First-principles data

Calculations on the gas-phase electron-impact dissociative ionization SnI + e⁻ → I⁺ + Sn + 2e⁻ with B2GP-PLYP-D3(BJ)//ωB97X-D3(BJ) (remark: not checked against measurements; an atom's spin-orbit lowering may be too small) yield a thermochemical threshold energy at 0 K of 13.09 eV.
With RPBE + defect scattering theory, we obtain for Cl on Al's site in Ru2Al3 (I4/mmm) (the 2a Al site) (remark: not checked against measurements) a residual resistivity in the dilute limit (averaged over directions) of 34.9 μΩ cm per at.%.
Calculations on a free-standing [111] nanowire (d = 0.6 nm) of Mo (molybdenum) (Im-3m, No. 229) (5-atom repeat unit, competing spin configuration, largest atomic moment 0.13 μB, sum of moments 0.2 μB) with r2SCAN meta-GGA yield a relative energy per 5-atom cell (above its nonmagnetic state) of -0.001 eV.
With ωB97M-V//ωB97X-D3(BJ), we obtain for the gas-phase dissociation LaCl2(NCO) → LaCl2 + NCO (remark: not checked against measurements) a bond dissociation energy at 0 K of 5.30 eV.